{"formula": "Nb3Pb2Rh2 (001)", "sg": "I4/mmm", "xc": "r2SCAN+rVV10", "γ_surf [J/m^2]": 0.22}
{"formula": "BaIrSi", "sg": "P4/nmm", "xc": "PBE", "net magnetization [μB per atom]": 0.00}
{"formula": "Ac4As4O13", "sg": "P1", "xc": "r2SCAN", "net magnetization [μB per atom]": 0.00}
{"formula": "crystal of ZnTe grown at anion share 1 and a temperature of 700 °C, with sodium doping of 10^16.6 per cm³", "xc": "VASP (PBEsol)", "log10 of the hole concentration in cm⁻³": 18.79, "acceptor depth [eV]": 0.0447, "common logarithm of the compensating charge per cubic centimetre": 14.17}
{"formula": "AlBa3P3", "sg": "Cmce", "xc": "HSE06", "calculated bandgap energy [eV]": 1.32}
{"formula": "HgMgSb", "sg": "Pnma", "case": "spin-unpolarized", "xc": "r2SCAN", "ΔE_f [eV atom⁻¹]": -0.16}
{"formula": "HfZrSb2", "sg": "P21", "xc": "r2SCAN", "volume per atom [Å³/atom]": 22.4}
{"formula": "Ge2TeSeS2", "sg": "P1", "xc": "HSE06", "calculated bandgap energy [eV]": 2.14}
{"formula": "AlMg3P3", "sg": "P21/c", "case": "v(P)", "xc": "the study of a defect in HSE06 (on r2SCAN's structures)", "E_C − E_D (HSE06) [eV]": 0.35, "acceptor transition level of the defect above the valence band maximum (HSE06) [eV]": 2.38, "distance of the deepest anion-vacancy transition level from the closest band edge in HSE06 [eV]": 0.90}
{"formula": "RuSb2Te", "sg": "P-1", "xc": "r2SCAN+rVV10", "ΔE_f [eV atom⁻¹]": -0.31}
{"formula": "MgRh2Ge", "sg": "Pnma", "xc": "r2SCAN", "calculated bandgap energy [eV]": 0.00}
{"formula": "Ge2PbS4Sn (201)", "sg": "Pm", "xc": "HSE06, with the vacuum from r2SCAN+rVV10", "IP_HSE06 [eV]": 5.17, "hybrid-functional (HSE06) electron affinity at the most stable facet [eV]": 3.79}
{"formula": "AlGaAsSb on Ge at −1% strain, cation first", "xc": "VASP (PBE)", "remark": "positive if it keeps its carrier in the second material", "valence band offset [eV]": 0.506, "ΔE_c [eV]": -0.352}
{"formula": "SrYScO4", "sg": "P4122", "xc": "r2SCAN", "ΔE_f [eV atom⁻¹]": -3.59}
{"formula": "NpNi2BN", "sg": "Cmcm", "xc": "r2SCAN", "remark": "the magnetic order is undecided", "highest magnetic moment on any atom [Bohr magnetons]": 2.87, "μ_0M_s [T]": 0.75, "magnitude of the spin polarisation of the Fermi-level density of states [%]": 44, "energy by which FM order is favored over the best competing order [meV per magnetic atom]": 3}
{"formula": "La2CuFeO6", "sg": "R-3", "xc": "r2SCAN+U", "net magnetization [μB per atom]": 0.30}